r²SCAN+rVV10//rev-vdW-DF2 run on SiH2I2(ads) → SiH2I(ads) + I(ads) on Si-terminated PtSi(011), axes b < a < c, at an F precoverage of 5.1 nm⁻², surface cell area 1.58 nm² (remark: the same calculation in rev-vdW-DF2 missed its lab check on clean surfaces' barriers; it may split as it lands; the barrier may be too high, as the path starts above the reactants' lowest state; the surface itself rearranges; the layer rearranges into a higher form than its reference, and a lower one may exist) finished: forward barrier Ea,fwd, referenced to the adsorbed reactant = 1.18 eV
optB88-vdW//rev-vdW-DF2 run on reaction AlH3(N(CH3)3)* → AlH2(N(CH3)3)* + H* on Ru(0001) precovered with 1.3 hfac per nm², 1.59 nm² cell, hfac: hexafluoroacetylacetonate (remark: the same calculation in rev-vdW-DF2 missed its lab check on clean surfaces' barriers; it may split as it lands) finished: forward barrier Ea,fwd, referenced to the adsorbed reactant = 0.10 eV
optB88-vdW//rev-vdW-DF2 run on reaction Al(N(CH3)2)(acac)* → Al(N(CH3)2)* + acac* on Al-terminated NiAl(100), acac: acetylacetonate (remark: the same calculation in rev-vdW-DF2 missed its lab check) finished: forward barrier Ea,fwd, referenced to the adsorbed reactant = 1.09 eV
optB88-vdW//rev-vdW-DF2 run on elementary step N2H4(ad) → NH2NH(ad) + H(ad) on acac-modified Mo(321) (ligand density 1.8 nm⁻²), 1.67 nm² cell, acac: acetylacetonate (remark: the same calculation in rev-vdW-DF2 missed its lab check on clean surfaces' barriers; the layer has a lower arrangement that the search missed) finished: forward barrier Ea,fwd, referenced to the adsorbed reactant = 0.58 eV, Ea of the reverse step, with the products adsorbed apart as the reference = 1.69 eV
rev-vdW-DF2 run on dissociation of adsorbed SiF into adsorbed F and Si on Si-terminated HfSi(210), lattice axes ordered b < c < a (remark: this method missed its lab check) finished: forward barrier Ea,fwd, referenced to the adsorbed reactant = 0.17 eV
rev-vdW-DF2 run on the reaction CH3N(CH3)CH2C(CH3)O* → CH3N(CH3)CHC(CH3)O* + H* on Al/Cu-terminated η2-CuAl(001) (axes b < c < a) (remark: this method missed its lab check; a much lower path may exist) finished: forward barrier Ea,fwd, referenced to the adsorbed reactant = 1.28 eV, transition-state level on the energy profile, with the gas-phase reactant as zero = -1.53 eV
r²SCAN+rVV10//rev-vdW-DF2 run on the reaction NH3* → NH2* + H* on Ir(111) precovered with 2.9 CH2CHCH2 per nm², 1.03 nm² cell (remark: the same calculation in rev-vdW-DF2 missed its lab check on clean surfaces' barriers) finished: forward barrier Ea,fwd, referenced to the adsorbed reactant = 1.17 eV, Ea of the reverse step, with the products adsorbed apart as the reference = 1.26 eV, transition-state level on the energy profile, with the gas-phase reactant as zero = 0.24 eV, ETS(covered) − ETS(clean), both relative to the gas phase = 0.31 eV
r²SCAN+rVV10//rev-vdW-DF2 run on the reaction SiH3CH3* → CH3* + SiH3* on Si-terminated NbSi2(10-12) precovered with 3.9 N(CH3)2 per nm², 1.53 nm² cell (remark: the same calculation in rev-vdW-DF2 missed its lab check on clean surfaces' barriers; an adsorbed state may be short-lived; the surface itself rearranges; the layer rearranges into a higher form than its reference, and a lower one may exist) finished: forward barrier Ea,fwd, referenced to the adsorbed reactant = 1.94 eV
rev-vdW-DF2 run on reaction Ti(N(CH3)2)2Cl2* → Ti(N(CH3)2)Cl2* + N(CH3)2* on Al-terminated γ-TiAl(110) precovered with 3.7 N(CH3)2 per nm², surface cell area 1.37 nm² (remark: this method missed its lab check on clean surfaces' barriers; the layer rearranges into a higher form than its reference, and a lower one may exist) finished: forward barrier Ea,fwd, referenced to the adsorbed reactant = 2.55 eV, transition-state level on the energy profile, with the gas-phase reactant as zero = 1.96 eV
rev-vdW-DF2 run on reaction H2* → 2 H* on Al-terminated RuAl(100) precovered with 3.7 N(CH3)2 per nm², surface cell area 1.07 nm² (remark: this method missed its lab check on clean surfaces' barriers; the layer rearranges into a lower form than its reference; the layer has a lower arrangement that the search missed; counts from the reactant's rearranged layer) finished: forward barrier Ea,fwd, referenced to the adsorbed reactant = 0.92 eV
r²SCAN+rVV10//rev-vdW-DF2 run on reaction TaCp(NH)* → Ta(NH)* + (Cp)* on N-terminated ε-TaN(10-11) (remark: the same calculation in rev-vdW-DF2 missed its lab check; the saddle has no imaginary mode on a rigid slab; a much lower path may exist) finished: forward barrier Ea,fwd, referenced to the adsorbed reactant = 2.80 eV
optB88-vdW//rev-vdW-DF2 run on the reaction SiI3* → SiI2* + I* on Co/Si-terminated CoSi(100) precovered with 7.7 O per nm², 1.17 nm² cell (remark: the same calculation in rev-vdW-DF2 missed its lab check on clean surfaces' barriers; the surface itself rearranges; the layer rearranges into a lower form than its reference; the layer has a lower arrangement that the search missed; the saddle has no imaginary mode on a rigid slab; counts from the reactant's rearranged layer) finished: forward barrier Ea,fwd, referenced to the adsorbed reactant = 0.44 eV
rev-vdW-DF2 run on SiCl2CH3* → CH3* + SiCl2* on the Mo/Si-terminated tetragonal MoSi2(110) surface (remark: this method missed its lab check) finished: forward barrier Ea,fwd, referenced to the adsorbed reactant = 1.38 eV
r²SCAN+rVV10//rev-vdW-DF2 run on reaction Ru(PF3)2* → Ru(PF3)* + PF3* on Ru/Si-terminated CsCl-type RuSi(110) precovered with 6.2 P per nm², surface cell area 0.97 nm² (remark: the same calculation in rev-vdW-DF2 missed its lab check on clean surfaces' barriers; the surface itself rearranges; the layer rearranges into a higher form than its reference, and a lower one may exist) finished: forward barrier Ea,fwd, referenced to the adsorbed reactant = 1.35 eV, Ea of the reverse step, with the products adsorbed apart as the reference = 1.10 eV
rev-vdW-DF2 run on reaction HfCp(NH)Cl* → Hf(NH)Cl* + (Cp)* on Hf/N-terminated HfN(100) (remark: this method missed its lab check; the barrier may be too low, as DFT didn't follow the whole path; a much lower path may exist; DFT didn't follow the whole path) finished: forward barrier Ea,fwd, referenced to the adsorbed reactant = 1.47 eV
r²SCAN+rVV10//rev-vdW-DF2 run on the reaction Co(tmeda)Cl2* → CoCl2* + tmeda* on Si-terminated CoSi2(111) precovered with 8.1 Cl per nm², 1.49 nm² cell, tmeda: tetramethylethylenediamine (remark: the same calculation in rev-vdW-DF2 missed its lab check on clean surfaces' barriers; the surface itself rearranges; only an estimate, as no saddle converged) finished: forward barrier Ea,fwd, referenced to the adsorbed reactant = 2.43 eV, transition-state level on the energy profile, with the gas-phase reactant as zero = 1.52 eV
RPBE//rev-vdW-DF2 run on the reaction Al(iPr-amd)I2* → AlI2* + iPr-amd* on Al/Cu-terminated θ-CuAl2(101), iPr-amd: N,N'-diisopropylacetamidinate (remark: the reactant is unbound in this method, so this means little) finished: forward barrier Ea,fwd, referenced to the adsorbed reactant = 0.27 eV
r²SCAN+rVV10//rev-vdW-DF2 run on elementary step CH3OH* → CH3* + OH* on Rh(111) at an F precoverage of 11.9 nm⁻², surface cell area 1.01 nm² (remark: the same calculation in rev-vdW-DF2 missed its lab check on clean surfaces' barriers; the slab's lower magnetic state isn't used) finished: forward barrier Ea,fwd, referenced to the adsorbed reactant = 3.10 eV, Ea of the reverse step, with the products adsorbed apart as the reference = 1.86 eV, transition-state level on the energy profile, with the gas-phase reactant as zero = 1.47 eV, ETS(covered) − ETS(clean), both relative to the gas phase = 0.37 eV
RPBE//rev-vdW-DF2 run on Si2H6* → SiH3SiH2* + H* over Si-terminated NiSi2(111) in the presence of 7.8 CO per nm², surface cell area 1.15 nm² (remark: the surface itself rearranges; the layer rearranges into a lower form than its reference; the layer has a lower arrangement that the search missed; counts from the reactant's rearranged layer; the top may be too high, as its layer is in a higher form than the reactant's; the layer is metastable; only an estimate, as no saddle converged; the reactant is unbound in this method, so this means little) finished: forward barrier Ea,fwd, referenced to the adsorbed reactant = 0.75 eV
RPBE//rev-vdW-DF2 run on SiH2I2(ads) → SiHI2(ads) + H(ads) on Si-terminated tetragonal WSi2(112), CH3-precovered at 4.8 nm⁻², surface cell area 1.24 nm² (remark: the surface itself rearranges; the layer rearranges into a higher form than its reference, and a lower one may exist; the reactant is unbound in this method, so this means little) finished: forward barrier Ea,fwd, referenced to the adsorbed reactant = 2.10 eV
r²SCAN+rVV10//rev-vdW-DF2 run on surface reaction SiH2Cl2_ad → SiH2Cl_ad + Cl_ad on Si-terminated Mo3Si(110) in the presence of 14.8 coadsorbed F per nm², surface cell area 1.35 nm² (remark: the same calculation in rev-vdW-DF2 missed its lab check on clean surfaces' barriers; the surface itself rearranges; the layer rearranges into a lower form than its reference; it may split as it lands; the layer has a lower arrangement that the search missed; counts from the reactant's rearranged layer; the top may be too high, as its layer is in a higher form than the reactant's; may include a further rebuilding of the surface) finished: forward barrier Ea,fwd, referenced to the adsorbed reactant = 2.23 eV
RPBE//rev-vdW-DF2 run on reaction NiCpN* → Ni(Cp)* + N* on Al-terminated Ni2Al3(10-11) finished: forward barrier Ea,fwd, referenced to the adsorbed reactant = 0.33 eV
rev-vdW-DF2 run on reaction SiH4* → SiH3* + H* on Ni-terminated δ-Ni2Si(100) (axes b < a < c) precovered with 5.7 Cl per nm², surface cell area 1.05 nm² (remark: this method missed its lab check on clean surfaces' barriers) finished: forward barrier Ea,fwd, referenced to the adsorbed reactant = 0.37 eV, Ea of the reverse step, with the products adsorbed apart as the reference = 0.53 eV, transition-state level on the energy profile, with the gas-phase reactant as zero = -1.05 eV, ETS(covered) − ETS(clean), both relative to the gas phase = 0.54 eV
r²SCAN+rVV10//rev-vdW-DF2 run on the reaction Al(acac)(CH3)* → Al(acac)* + CH3* on Pt(111), acac: acetylacetonate (remark: the same calculation in rev-vdW-DF2 missed its lab check) finished: forward barrier Ea,fwd, referenced to the adsorbed reactant = 0.16 eV